{"formula": "C6H2B2Cl2O4", "sg": "P-1, triclinic", "case": "at 2 GPa", "xc": "r2SCAN+D3(BJ)", "largest B–ligand distance in the first coordination shell [Å]": 1.379, "ΔV/V [%]": -11.34}
{"formula": "FeB-type manganese monoboride", "sg": "Pnma, orthorhombic", "case": "-0.75% biaxial strain in the (010) plane", "xc": "DFT-r2SCAN", "largest B–ligand distance in the first coordination shell [Å]": 1.801, "relative change in the (010) interplanar spacing [%]": 0.440}
{"formula": "Cr2B3", "sg": "Cmcm, orthorhombic", "case": "+1% uniaxial strain along [010]", "xc": "DFT-r2SCAN", "largest B–ligand distance in the first coordination shell [Å]": 1.766, "average Poisson strain [%]": -0.221}
{"formula": "GaBN2", "sg": "Aem2, orthorhombic", "case": "at 4 GPa", "xc": "r2SCAN+rVV10", "largest B–ligand distance in the first coordination shell [Å]": 1.461, "ΔV/V [%]": -7.152}
{"formula": "Nb3B4", "sg": "Immm, orthorhombic", "case": "+1% biaxial strain in the (100) plane", "xc": "DFT-r2SCAN", "largest B–ligand distance in the first coordination shell [Å]": 1.836, "relative change in the (100) interplanar spacing [%]": -0.503}
{"formula": "MnB4", "sg": "Pnnm", "case": "+1% biaxial strain in the (100) plane", "xc": "DFT-PBEsol", "largest B–ligand distance in the first coordination shell [Å]": 2.145, "relative change in the (100) interplanar spacing [%]": -0.421}
{"formula": "Cr3B4", "sg": "Immm, orthorhombic", "case": "at 4 GPa", "xc": "DFT-r2SCAN", "largest B–ligand distance in the first coordination shell [Å]": 1.743, "ΔV/V [%]": -1.206}
{"formula": "Mn3B4", "sg": "Immm, orthorhombic", "case": "-1.6% biaxial strain in the (100) plane", "xc": "DFT-PBEsol", "largest B–ligand distance in the first coordination shell [Å]": 1.737, "relative change in the (100) interplanar spacing [%]": 1.374}
{"formula": "In2B2As3Sb", "sg": "Fmm2, orthorhombic", "case": "at 1 GPa", "xc": "DFT-r2SCAN", "largest B–ligand distance in the first coordination shell [Å]": 2.362, "ΔV/V [%]": -1.291}
{"formula": "C4H16B5NO11", "sg": "P1, triclinic", "case": "-1.5% biaxial strain in the (001) plane", "xc": "HSE06+D3", "largest B–ligand distance in the first coordination shell [Å]": 1.479}
{"formula": "Sr2PbB3P3O15", "sg": "C2, monoclinic", "case": "+2% uniaxial strain along [100]", "xc": "DFT-r2SCAN", "largest B–ligand distance in the first coordination shell [Å]": 1.523, "average Poisson strain [%]": -0.455}
{"formula": "Ti3SiB", "sg": "Cmcm, orthorhombic", "xc": "DFT-r2SCAN", "largest B–ligand distance in the first coordination shell [Å]": 2.208}
{"formula": "SbB2NAs2", "sg": "Imm2, orthorhombic", "case": "at 1 GPa", "xc": "r2SCAN+D3(BJ)", "largest B–ligand distance in the first coordination shell [Å]": 2.044, "ΔV/V [%]": -1.234}
{"formula": "La2Fe2CoPtB4", "sg": "C222, orthorhombic", "case": "+0.75% uniaxial strain along [001]", "xc": "DFT-r2SCAN", "largest B–ligand distance in the first coordination shell [Å]": 2.119, "average Poisson strain [%]": -0.176}
{"formula": "Fe2AlB2", "sg": "Cmmm, orthorhombic", "case": "+1.2% uniaxial strain along [100]", "xc": "DFT-r2SCAN", "largest B–ligand distance in the first coordination shell [Å]": 1.750, "average Poisson strain [%]": -0.282}
{"formula": "iridium monoboride", "sg": "Cmcm, orthorhombic", "case": "-1.5% biaxial strain in the (010) plane", "xc": "DFT-r2SCAN", "largest B–ligand distance in the first coordination shell [Å]": 2.282, "relative change in the (010) interplanar spacing [%]": 1.287}